compound; space group; case; functional; result; measured
Pd4AgSn; C2/m; (100)-oriented surface, 4.2 Å thick film; PET-OMAD-S (machine-learned potential); surface energy per unit area 1.66 J/m²; -
Zn3CdHg2O6; Cm; -; MACE-MPA-0 (machine-learned potential); E_form -1.03 eV atom⁻¹; -
RhPt8Al2; C2/m; -; GGA-PBEsol; computed band-gap energy 0.00 eV; -
MnFe6PtNi2; P4mm; -; PBEsol+DMFT; "largest lasting magnetic moment of any d shell in the paramagnetic regime 3.316 μ_B; maximum equal-time d-shell moment 3.545 μ_B"; -
CuIrS2; C2/m; (100)-oriented surface, 11.7 Å thick film; optB86b-vdW; ionization energy 4.21 eV; -
tetragonal CsAgCl2; -; -; HSE; computed band-gap energy 3.61 eV; CsAgCl2 (Cmcm): optical gap 4.38 eV (powder, indirect, microcrystals grown with NaCl additive (Na/Ag = 0.5), Tauc plot)
NaNiO2; P21/c; -; r²SCAN; "lattice parameter a 5.418 angstrom; lattice parameter b 3.003 angstrom; cell length c 5.004 angstrom; mass density 4.835 g/cm³; mean distance to the closest neighbouring atom 1.992 angstrom; interaxial angle β in the conventional cell 106.4 °"; NaNiO2 (monoclinic low-temperature form, C2/m): density 4.72 g/cm³
Ba2DySbO6; Fm-3m; -; MS1; maximum local spin moment 4.743 μ_B; -